First-principles data

According to AM05, cubic Laves phase SrPd2 (Fd-3m, cubic) has a near-Fermi-level density of states (DOS, window half-width ≈ 0.2 eV) of 0.441 states/eV per atom, a G_H of 38.73 GPa, a Young's modulus E in the Hill approximation of 102.5 GPa, an elastic constant C11 of 134.6 GPa, an elastic constant C12 of 78.09 GPa and an elastic constant C44 of 47.86 GPa.
At the DFT-PBEsol level, ordered Zr0.5Ti0.5N (P4/mmm, tetragonal) (+1% biaxial strain in the (110) plane) shows a near-Fermi-level density of states (DOS, window half-width ≈ 0.2 eV) of 0.415 states/eV per atom, an average v_F of 7.330 10⁵ m/s, an energy difference ΔE with respect to the unstrained lattice of 4.186 meV per atom and a mean biaxial stress (tension positive) of 6.333 GPa.
According to DFT-r2SCAN, Nb2V2CN3 (Imm2, orthorhombic) has a near-Fermi-level density of states (DOS, window half-width ≈ 0.2 eV) of 0.496 states/eV per atom.
According to DFT (LDA), Hf2ZrCN2 (P-3m1, trigonal) (+3% uniaxial strain along [0001]) has a near-Fermi-level density of states (DOS, window half-width ≈ 0.2 eV) of 0.267 states/eV per atom.